First-principles data

the splitting of adsorbed SiBr3I into adsorbed SiBr3 and one iodine adatom on the silicon-terminated (10-11) plane of hexagonal MoSi2 was studied in rev-vdW-DF2 (remark: the surface itself rearranges), where its stretched Si-I bond length in the TS geometry (bond breaking) equals 2.77 Å, its rigid-slab imaginary frequency at the first-order saddle point, given as a positive number equals 12 cm-1, its Bader charge on the adsorbate in the transition state (net) equals -0.31 e and its ZPE correction to the forward barrier equals -0.02 eV.

Within rev-vdW-DF2, the elementary step SiBrI3* + * → SiBrI2* + I* on Mo3Si(110) with Si termination (remark: the barrier may be too low, as DFT didn't follow the whole path; it probably has a faster way to split) is found to have a stretched Si-I bond length in the TS geometry (bond breaking) of 3.37 Å, a rigid-slab imaginary frequency at the first-order saddle point, given as a positive number of 30 cm-1, a Bader charge on the adsorbate in the transition state (net) of -0.62 e and a ZPE correction to the forward barrier of -0.01 eV.

*SiH2I → *SiH2 + *I on C54-TiSi2(111) (Si-terminated) was studied in rev-vdW-DF2, where its stretched Si-I bond length in the TS geometry (bond breaking) equals 3.29 Å, its rigid-slab imaginary frequency at the first-order saddle point, given as a positive number equals 27 cm-1, its Bader charge on the adsorbate in the transition state (net) equals -0.44 e and its ZPE correction to the forward barrier equals -0.01 eV.

the elementary step SiCl3I* + * → SiCl3* + I* on NiSi2(111) with Si termination was studied in rev-vdW-DF2, where its stretched Si-I bond length in the TS geometry (bond breaking) equals 2.54 Å, its rigid-slab imaginary frequency at the first-order saddle point, given as a positive number equals 90 cm-1, its Bader charge on the adsorbate in the transition state (net) equals -0.23 e and its ZPE correction to the forward barrier equals -0.02 eV.

the reaction SiI4* → SiI3* + I* on Ni/Si-terminated NiSi(111) was studied in rev-vdW-DF2 (remark: the saddle is mainly another motion than the bond's breaking), where its stretched Si-I bond length in the TS geometry (bond breaking) equals 2.48 Å, its rigid-slab imaginary frequency at the first-order saddle point, given as a positive number equals 4 cm-1, its Bader charge on the adsorbate in the transition state (net) equals -0.14 e and its ZPE correction to the forward barrier equals -0.01 eV.

SiI3OC(CH3)(CHC(CH3)(O))(a) → SiI2OC(CH3)(CHC(CH3)(O))(a) + I(a) on CoSi2 (111) with Si termination was studied in rev-vdW-DF2, where its stretched Si-I bond length in the TS geometry (bond breaking) equals 2.73 Å, its rigid-slab imaginary frequency at the first-order saddle point, given as a positive number equals 58 cm-1, its Bader charge on the adsorbate in the transition state (net) equals -1.34 e and its ZPE correction to the forward barrier equals -0.02 eV.

the elementary step SiI3CH3* + * → SiI2CH3* + I* on NbSi2(10-12) with Si termination was studied in rev-vdW-DF2, where its stretched Si-I bond length in the TS geometry (bond breaking) equals 2.64 Å, its rigid-slab imaginary frequency at the first-order saddle point, given as a positive number equals 33 cm-1, its Bader charge on the adsorbate in the transition state (net) equals -0.14 e and its ZPE correction to the forward barrier equals -0.02 eV.

Within rev-vdW-DF2, SiH2I* -> SiH2* + I* on IrSi(011) with Si termination, in the b < a < c setting is found to have a stretched Si-I bond length in the TS geometry (bond breaking) of 2.82 Å, a rigid-slab imaginary frequency at the first-order saddle point, given as a positive number of 38 cm-1, a Bader charge on the adsorbate in the transition state (net) of 0.36 e and a ZPE correction to the forward barrier of -0.01 eV.

Within rev-vdW-DF2, the elementary step SiIOC(CH3)(CHC(CH3)(O))* → SiOC(CH3)(CHC(CH3)(O))* + I* over the Co/Si-terminated CoSi(100) slab is found to have a stretched Si-I bond length in the TS geometry (bond breaking) of 6.05 Å, a rigid-slab imaginary frequency at the first-order saddle point, given as a positive number of 41 cm-1, a Bader charge on the adsorbate in the transition state (net) of -0.90 e and a ZPE correction to the forward barrier of -0.01 eV.

Within rev-vdW-DF2, the elementary step SiCl3I* + * → SiCl3* + I* on TaSi2(10-12) with Si termination is found to have a stretched Si-I bond length in the TS geometry (bond breaking) of 2.75 Å, a rigid-slab imaginary frequency at the first-order saddle point, given as a positive number of 66 cm-1, a Bader charge on the adsorbate in the transition state (net) of -0.31 e and a ZPE correction to the forward barrier of -0.03 eV.

Within rev-vdW-DF2, the bond scission of adsorbed SiI(CH3)2 that gives Si(CH3)2* and I* on copper (111) is found to have a stretched Si-I bond length in the TS geometry (bond breaking) of 3.83 Å, a rigid-slab imaginary frequency at the first-order saddle point, given as a positive number of 23 cm-1, a Bader charge on the adsorbate in the transition state (net) of -0.05 e and a ZPE correction to the forward barrier of -0.02 eV.

Within rev-vdW-DF2, iodine transfer from adsorbed SiI2OC(CH3)(CHC(CH3)(O)) to the Ru/Si-terminated (110) surface of CsCl-structured RuSi (forming SiIOC(CH3)(CHC(CH3)(O))* + I*) is found to have a stretched Si-I bond length in the TS geometry (bond breaking) of 3.56 Å, a rigid-slab imaginary frequency at the first-order saddle point, given as a positive number of 37 cm-1, a Bader charge on the adsorbate in the transition state (net) of -0.90 e and a ZPE correction to the forward barrier of -0.01 eV.

Within rev-vdW-DF2, SiI2* → SiI* + I* on Si-terminated TiSi(210) (b < c < a) is found to have a stretched Si-I bond length in the TS geometry (bond breaking) of 3.41 Å, a rigid-slab imaginary frequency at the first-order saddle point, given as a positive number of 84 cm-1, a Bader charge on the adsorbate in the transition state (net) of -0.71 e and a ZPE correction to the forward barrier of -0.01 eV.

SiI* + H* → HI* + Si* on the Ni-terminated δ-Ni2Si(100) surface (b < a < c) was studied in rev-vdW-DF2 (remark: a lower path, on which other bonds change too, may exist), where its stretched Si-I bond length in the TS geometry (bond breaking) equals 4.02 Å, its forming I-H bond distance at the TS equals 1.71 Å, its rigid-slab imaginary frequency at the first-order saddle point, given as a positive number equals 58 cm-1, its Bader charge on the adsorbate in the transition state (net) equals 0.44 e and its ZPE correction to the forward barrier equals -0.03 eV.

Within rev-vdW-DF2, SiFI* -> SiF* + I* on PtSi(011) with Si termination, in the b < a < c setting is found to have a stretched Si-I bond length in the TS geometry (bond breaking) of 2.93 Å, a rigid-slab imaginary frequency at the first-order saddle point, given as a positive number of 19 cm-1, a Bader charge on the adsorbate in the transition state (net) of 0.14 e and a ZPE correction to the forward barrier of -0.01 eV.

Within rev-vdW-DF2, cleavage of iodine from surface-bound SiFI3, with SiFI2 and I both staying adsorbed, on tetragonal WSi2(112) terminated by silicon (remark: the saddle is mainly another motion than the bond's breaking) is found to have a stretched Si-I bond length in the TS geometry (bond breaking) of 2.51 Å, a rigid-slab imaginary frequency at the first-order saddle point, given as a positive number of 82 cm-1, a Bader charge on the adsorbate in the transition state (net) of -0.14 e and a ZPE correction to the forward barrier of -0.01 eV.

Within rev-vdW-DF2, the bond scission of adsorbed SiH2I that gives SiH2* and I* on molybdenum (321) (remark: the saddle is mainly another motion than the bond's breaking) is found to have a stretched Si-I bond length in the TS geometry (bond breaking) of 2.58 Å, a rigid-slab imaginary frequency at the first-order saddle point, given as a positive number of 33 cm-1, a Bader charge on the adsorbate in the transition state (net) of -0.58 e and a ZPE correction to the forward barrier of -0.02 eV.

SiI3N(C(CH3)(NCH3))(CH3)* → SiI2N(C(CH3)(NCH3))(CH3)* + I* on Si-terminated RhSi(011) (MnP-type, b < a < c) was studied in rev-vdW-DF2, where its stretched Si-I bond length in the TS geometry (bond breaking) equals 2.78 Å, its rigid-slab imaginary frequency at the first-order saddle point, given as a positive number equals 11 cm-1, its Bader charge on the adsorbate in the transition state (net) equals -0.40 e and its ZPE correction to the forward barrier equals -0.01 eV.